First-principles data

## Li2PtH6 (lithium hexahydridoplatinate(IV)) [Fm-3m]
HISS results
calculated widest band gap in the vicinity of the Fermi level: 4.433 eV
calculated HOMO-LUMO gap: 4.433 eV

## VTi4C2N3 [R3m], Ti-site Pb (Pb_Ti) (site 1 of 4), 1/16 substitution
GGA-PBEsol results
substitution energy E_sub: 9.50 eV

## Mg5GaSn [P4/mmm], neutral Ga-on-Sn antisite, 28-atom cell, from the pure elements
GGA-PBEsol results
formation enthalpy: 0.31 eV

## Si8CGe7 [Pm], Al substituting for Si (site 3 of 8), 1 in 16
GGA-PBEsol results
substitution energy E_sub: 0.76 eV

## Cs2KMoF6 [Fm-3m], neutral Cs interstitial, 30-atom cell, from the pure elements
r²SCAN+rVV10 results
remark: doubtful: it includes the strain energy of another functional's geometry
formation enthalpy: 4.48 eV

## Ga3RuZr2 [P63/mmc], neutral Ru monovacancy (V_Ru), 36 atoms/cell
PBEsol+DMFT results
largest paramagnetic-state d-shell local moment at long times: 0.100 μ_B
maximum equal-time d-shell moment: 1.517 μ_B

## In2FeO4 [I41/amd]
PBEsol+DMFT results
largest paramagnetic-state d-shell local moment at long times: 3.846 μ_B
maximum equal-time d-shell moment: 3.867 μ_B

## Ca3Al2O6 (C3A) [I4/mmm], O-site S (S_O) (next to 1 Al), 1/30 substitution
DFT-LDA results
calculated widest band gap in the vicinity of the Fermi level: 2.525 eV
calculated HOMO-LUMO gap: 2.525 eV